First-principles data

crystal, space group, method, magnetic anisotropy constant [MJ/m³], magnetic anisotropy energy [meV per magnetic atom]
Cr2AlC, R-3m, r2SCAN+SOC, -0.15, -0.023
intermetallic MnRuRhSn, "F4̄3m, no. 216", r2SCAN+SOC, 0.12, 0.047